{"compound": "Ta6AlSb", "space_group": "Pm-3", "system": "(201) surface", "method": "PBEsol", "specific surface energy [J/m²]": 2.35}
{"compound": "Cu2TeS", "space_group": "P-4m2, #115", "system": "(102) slab", "method": "r2SCAN", "specific surface energy [J/m²]": 0.43}
{"compound": "Zn2TeSe", "space_group": "P-4m2, #115", "system": "(100) slab", "method": "r2SCAN", "specific surface energy [J/m²]": 0.34}
{"compound": "Mg2TeO5", "space_group": "C2/c, #15", "system": "(10-1) slab", "method": "r2SCAN", "specific surface energy [J/m²]": 1.16}
{"compound": "LiAg4F5", "space_group": "I4, #79", "system": "(110) slab", "method": "r2SCAN+rVV10", "specific surface energy [J/m²]": 0.77}
{"compound": "SrAuIn3", "space_group": "I4mm, #107", "system": "(101) slab", "method": "r2SCAN", "specific surface energy [J/m²]": 0.71}
{"compound": "TaFeB3", "space_group": "Cmcm, #63", "system": "(010) slab", "method": "r2SCAN", "specific surface energy [J/m²]": 2.21}
{"compound": "Co2RhS4", "space_group": "Imma", "system": "(121) surface", "method": "r2SCAN", "specific surface energy [J/m²]": 1.11}
{"compound": "ScAuSi", "space_group": "P-6m2, #187", "system": "(20-23) slab", "method": "r2SCAN", "specific surface energy [J/m²]": 1.51}
{"compound": "Ni2O(SO4)", "space_group": "C2/m, #12", "system": "(100) slab", "method": "r2SCAN+U", "specific surface energy [J/m²]": 0.58}
{"compound": "Ca3Mg2Ni13", "space_group": "R-3m, #166", "system": "(11-29) slab", "method": "r2SCAN", "specific surface energy [J/m²]": 1.56}
{"compound": "TiTaSi", "space_group": "Fddd", "system": "(010) surface", "method": "r2SCAN", "specific surface energy [J/m²]": 2.54}
{"compound": "Cs3InO3", "space_group": "P21/c, #14", "system": "(10-2) slab", "method": "r2SCAN", "specific surface energy [J/m²]": 0.27}
{"compound": "LaAl", "space_group": "Cmcm", "system": "(111) surface", "method": "r2SCAN", "specific surface energy [J/m²]": 1.05}
{"compound": "MnPd15Sn4", "space_group": "P4/mmm, #123", "system": "(113) slab", "method": "r2SCAN", "specific surface energy [J/m²]": 1.42}
{"compound": "ZnBe2Te3", "space_group": "Cc", "system": "(33-1) surface", "method": "r2SCAN", "specific surface energy [J/m²]": 0.39}